Calculated properties

a-HfO2 functionalized with OH at 6.7 groups/nm², surface Hf atom (bonded to 6 O, and to O of the adsorbate; 3.0 Å below the adsorbate-free surface's top heavy atom) beside intact adsorbed H2O2, θ = 0.84 nm⁻² | r²SCAN ΔSCF on r²SCAN+rVV10 geometries (remark: its lab check passed, but had no case like this; one small patch, and a learned potential made the glass; its calibration, in a metal, may not carry over; less sure for a transition metal in a compound) | core-level Hf 4f7/2 binding energy (from the vacuum level of the adsorbate-free surface, calibrated to one measured line): 20.89 eV